Calculated properties

With ωB97X-D3(BJ), we obtain for gaseous MoO(OH)Br2I an electric dipole moment of 1.95 D.
With PBEsol ΔSCF on r²SCAN+rVV10 geometries, we obtain for a Cl atom (in Cl4Mo; bonded to Mo, and to 2 Cu of the surface; one of 2 alike) of the adsorbed product of the step MoCl5 → MoCl4* + Cl* on bare Cu(111) (coverage 1.14 per nm²) (remark: not checked against measurements; the product may have lower forms) a Cl 2p3/2 binding energy plus the adsorbate-free surface's work function minus the 2p3/2 binding energy of Cl bonded to H in gaseous HCl of -3.92 eV.
Calculations on interstitial C next to interstitial H in diamond cubic Si in Fd-3m (charge 0, spin 1/2, about C1 symmetry, nucleus: Si with 1 C at 1.91 Å and 3 Si at 2.32 to 2.44 Å, 2.77 Å from the atom with the most spin) with HSE06 (remark: the isotropic part lacks core polarization) yield an A_iso(²⁹Si) of -41.2 MHz and an anisotropic ²⁹Si hyperfine constant b (A∥ = a + 2b) of -0.98 MHz.
With HSE06, we obtain for an H2O impurity (one molecule, intact or as two OH) in amorphous InGaZnO4 from a 3 K/ps quench (mean over sites beside voids, Fermi level at the conduction band minimum, against water vapour) (remark: a learned potential made the glass; not checked against measurements, and a related check on crystals missed; without dispersion) a formation energy (charge 0, as two hydroxyls) of -0.87 eV and a formation energy (charge 0, as a whole molecule) of -0.25 eV.
Calculations on monoclinic (P21/c) HfO2 with uncompensated vacancies on 6.25% of the O sites (stress-free, Hf32O60 cell) with HSE06 on r²SCAN+rVV10 geometries (remark: not checked against measurements) yield a highest occupied state relative to that of the ferroelectric Pca2_1 phase (anion alignment) of 0.17 eV and a CBO with respect to the polar Pca21 phase, aligned at the anions of 0.31 eV.
Calculations on the reaction Ru(acac)3* → Ru(CH3C(O)CC(CH3)O)(acac)2* + H* on Al-terminated RuAl(100) (acac: acetylacetonate) with harmonic transition-state theory on rev-vdW-DF2 (remark: this method missed its lab check on barriers; close to its periodic image, so may depend on the cell's size; a much lower path may exist) yield a base-10 logarithm of the per-site reverse rate constant in s⁻¹ at 300 °C and unit coverages of -26.5.
With HSE06, we obtain for HfO2:La,Y (P21/c monoclinic), La on 6.25% and Y on 6.25% of cation sites, compensating vacancies on 3.12% of O sites (cell and ions relaxed to zero stress, single Hf28La2Y2O62 SQS cell) a mean static relative permittivity at constant strain of 18.2, a lowest principal static dielectric constant at constant strain of 15.9, an intermediate principal component of the static permittivity tensor (clamped) of 18.8 and a highest principal static relative permittivity at constant strain of 19.9.
With BEEF-vdW on rescaled rev-vdW-DF2 geometries, we obtain for C in place of one Ti atom 0.2 Å below the TiN(100) surface (C displaced from the lattice site after relaxation) (remark: the same calculation in rev-vdW-DF2 missed its lab check on pure metals; a host atom moved far off its site) a substitutional defect formation energy (μ_C from gaseous CH4 minus 2 H2, μ_Ti from bulk solid Ti) of 5.99 eV.
Calculations on CH2NH adsorbate on IrSi(011) with Si termination, indexed with axes b < a < c with rev-vdW-DF2 (remark: this method missed its lab check) yield a chemisorption or physisorption energy (negative if bound) of -1.70 eV and a formation energy w.r.t. CH4(g) + NH3(g) + H2(g) of 0.71 eV.
With LDA on r²SCAN+rVV10 geometries, we obtain for Al in place of Hf paired with a vacancy of O at the 180° domain wall on (010) in polar orthorhombic (Pca21) Hf0.5Zr0.5O2 (with the tetragonal pattern kept and the polar layers in register, cations ordered in planes that alternate along c, charge +1, defect at (0, 0, 0) and (-0.25, -0.25, -0.25) of the non-polar parent's cell, 3-fold O site, one defect per 53 Å² of wall, wall moving with oxygen staying in its cation tetrahedron) (remark: not checked against measurements; the defect partly reverses its neighbours; the wall slides freely from some places; only estimated from the clean wall's barrier; uncorrected for its images' field, which can attract the wall) an overall activation energy for the domain wall to cross the defect, easier direction of 1.037 eV and an overall energy barrier for the domain wall to pass the defect, harder direction of 1.720 eV.
Calculations on a Zn atom (neighbours O at 1.84, 1.89 and 2.13 Å; nearest metal Ga at 2.72 Å; 2.14 Å from the defect) at an O vacancy holding one H (charge 0; as H on metal; the missing O was bonded to 2 Ga and 2 Zn; nearest metals Ga at 1.6 Å, Ga at 1.7 Å, Zn at 2.1 Å, Zn at 2.4 Å and Zn at 2.9 Å) in amorphous ternary oxide containing gallium and zinc in a mole ratio of 1 to 1 with HSE06 on r²SCAN geometries (remark: a learned potential made the glass; this form is never the stable one in HSE06) yield a s-projected atomic spin population (PAW sphere) of 0.025 electrons, a p spin population ρp inside the atom's PAW sphere of 0.037 electrons and a l = 2 spin population in the atom's PAW augmentation sphere of 0.011 electrons.
With PBEsol on r²SCAN+rVV10 geometries, we obtain for an unsupported 6-cation-layer ZrO2 (100) slab cleaved from the antipolar Pbca phase (hkl in the 10.1 × 5.3 × 5.1 Å cell setting, NH-for-O substitution at 1 per 27 Å² on each face) (remark: not checked against measurements) an E_surf (mean of both faces, relative to the crystal and free NH3 and H2O at 0 K) of 2.52 J m⁻², an energy above the monoclinic bulk (space group P21/c), with NH3 and H2O referenced to the free molecules at 0 K of 744.1 meV per cation, an E_rel of the parent crystal (reference: bulk monoclinic P21/c) of 41.0 meV per cation and an energy per O-to-NH exchange on the clean film by reaction with NH3 and loss of H2O (products minus reactants) of 1.336 eV.